DFT results

zinc diffusion along the Σ11 (113)[1-10] symmetric tilt grain boundary in face-centered cubic rhodium; r2SCAN (remark: this method missed its lab check); segregation energy relative to the most stable site in bulk Rh (negative = favourable) -0.13 eV